Simulation summary

We ran r²SCAN+rVV10 shifted to the HSE06 gap on Ag3 S1 Se3 Ta1 in R3m and found that its ordinary refractive index at 589 nm is 2.58 and its RI at 589 nm (along c) is 2.56.